Within HLE17, PbMg3SeTe3 (Pmm2) is found to have a computed band-gap energy of 2.28 eV. Within HSE06, rhombohedral Bi$_{2}$FeSrO$_{6}$ (R3, rhombohedral) (under uniaxial strain of +2% in the [0001] direction) is found to have a computed band-gap energy of 0.34 eV.